Crystal  Space group  Theory  Calculated band-gap energy [eV]
Ag3SbO4  P4122  HSE06  1.1